Formula  Case  Theory  Remark  ΔE_pass (molecular Br2 reference, E_F at 4H-SiC midgap, negative if exothermic) [eV]  Reaction energy of passivation by HBr with 1/2 H2 released (negative if exothermic), E_F at mid-gap of 4H-SiC [eV]
Si dangling bond (backed by two C and one N) with an added Br near the nitrided SiO2/4H-SiC(11-20) interface  0.7 Å into the 4H-SiC from interface 2  DFT (r2SCAN)  one site in one model; the site was built around H, so may be tight; a lower structure may be missing; not checked against measurements  -1.76  -1.23